{"formula": "Ta2VN3", "sg": "P-6", "case": "-2.25% biaxial strain in the (0001) plane", "xc": "DFT-PBEsol", "remark": "doubtful", "DOS near E_F (about ±0.2 eV) [states/eV per atom]": 0.179}
{"formula": "Si₂N₂O", "sg": "Cmc2₁, No. 36", "xc": "DFT-r2SCAN", "harmonic mean of the directional hole effective masses [m₀]": 2.428}
{"formula": "YAlGa6N8", "sg": "C2/m", "xc": "SevenNet-0 (machine-learned potential)", "cell volume per atom [Å^3/atom]": 10}
{"formula": "ZnBaOSe", "sg": "Pm, No. 6", "case": "+3% equibiaxial strain in (001)", "xc": "HSE03", "computed band gap [eV]": 1.9}
{"formula": "Zn₃Cd₂MgO₆", "sg": "R3, No. 146", "xc": "SevenNet-l3i5 (machine-learned potential)", "remark": "without LO-TO splitting", "top zone-centre optical mode [1/cm]": 543}
{"formula": "SrCrO4", "sg": "I41/amd", "case": "on the lattice of CaCrO4", "observed": "unstrained SrCrO4 (P21/c): refractive index 2.01", "xc": "DFT-PBEsol", "lowest q = 0 optical phonon frequency ν_opt (minus sign if imaginary) [1/cm]": -99.76, "⟨ε_∞⟩": 3.728, "orientationally averaged refractive index in the long-wavelength limit": 1.931, "linear birefringence (e-ray index minus o-ray index)": 0.121}
{"formula": "Ga₃P₂Sb", "sg": "I-4m2, No. 119", "xc": "PBE+D3", "cell volume per atom [Å^3/atom]": 24}
{"formula": "NbTaTiC₃", "sg": "Pm, No. 6", "case": "shear strain of +4.5% between the [001] and [100] directions", "xc": "MS2", "DOS near E_F (about ±0.4 eV) [states/eV per atom]": 0.312}